Calculated properties

Crystal & Case & Theory & Result \\
\hline
transition state for conversion of MoI4 and H2O2 into Mo(OOH)I3 and HI by homogeneous vapor-phase protonolysis & along the triplet reaction path & ωB97X-D3(BJ) & Mo-I distance (breaking bond) 2.86 Å; Mayer bond index of the breaking Mo···I bond 0.62; H-O distance (breaking bond) 1.46 Å; Mayer bond index of the breaking H···O bond 0.21; incipient Mo–O bond distance 2.04 Å; Mo–O Mayer bond order (forming bond) 0.93 \\
the reactant complex of the gas-phase silylation MoI4 + Si2H6 → Mo(SiH3)I3 + SiH3I & triplet & ωB97X-D3(BJ) & scissile Mo–I bond distance 2.53 Å; Mayer bond order (MBO) of the Mo–I bond cleaved during the reaction 1.26; length of the Si-Si bond cleaved in the reaction 2.33 Å; Mayer bond index of the scissile Si–Si bond 0.94; distance between the Mo and Si atoms that become bonded in the reaction 4.42 Å; Mo-Si Mayer bond order (bond formed by the reaction) 0.00 \\
an intermediate of the gas-phase ligand exchange MoI4 + BCl3 → MoClI3 + BCl2I & triplet, with both the old and the new bonds & ωB97X-D3(BJ) & scissile Mo–I bond distance 2.62 Å; Mayer bond order (MBO) of the Mo–I bond cleaved during the reaction 0.95; scissile B–Cl bond distance 1.88 Å; Mayer bond order (MBO) of the B–Cl bond cleaved during the reaction 0.91; distance between the Mo and Cl atoms that become bonded in the reaction 2.58 Å; Mo-Cl Mayer bond order (bond formed by the reaction) 0.49 \\